At the DFT (r2SCAN) level, rock-salt neodymium phosphide shows a formation energy of -1.80 eV per atom.